DFT results

compound, symmetry, system, functional, remark, result
tetragonal La2TiGaO6, "P4/mmm, no. 123", -, GGA-PBEsol, -, density of states within about 0.2 eV of the Fermi energy 0.342 states/eV per atom; electron spin polarization in an energy window around EF 40.45 %; maximum atom-resolved spin moment 0.387 μ_B
tetragonal Sr2FeOsO6, "P4/mmm, no. 123", P4/mmm order with 33% unlike pairs, GGA-PBE, doubtful: the reference from which the result counts may be unsound, energy difference ΔE with respect to the Fm-3m ordered configuration -105.3 meV/atom